## AgCd2GaSe2S2 (Cm, #8)
DFT (r2SCAN) results
band gap's slope at 300 K (by thermal expansion): -0.02 meV/K
band gap's zero point shift (by thermal expansion): -6 meV
band gap's shift at 300 K (by thermal expansion): -9 meV

## Mn3As (Cmcm, #63)
DFT (r2SCAN) results
rms displacement at 298 K (Mn, a): 0.101 Å
rms displacement at 298 K (Mn, b): 0.084 Å
rms displacement at 298 K (Mn, c): 0.097 Å
rms displacement at 298 K (As, a): 0.087 Å
rms displacement at 298 K (As, b): 0.073 Å
rms displacement at 298 K (As, c): 0.084 Å